compound & symmetry & system & functional & N(E) within ~0.4 eV of E$_{F}$ [states/eV per atom] \\
\hline
hexagonal dihafnium sulfide (Hf$_{2}$S) & P6$_{3}$/mmc, #194 & Pd incorporated on the Hf sublattice, 6.25% Pd & HSE06 hybrid DFT & 0.318 \\
Au4Sn2Sb & P21/m & Ga substituting for Au (7-fold site), 1 in 16 & HSE06 hybrid DFT & 0.378 \\
trigonal GaMg$_{2}$ & P31m, #157 & - & HSE06 hybrid DFT & 0.276 \\
tetragonal Al$_{4}$CoRh$_{2}$ & P4/mmm, #123 & neutral Co antisite on the Rh site (site 2 of 2), 28-atom cell & MS2 & 0.439 \\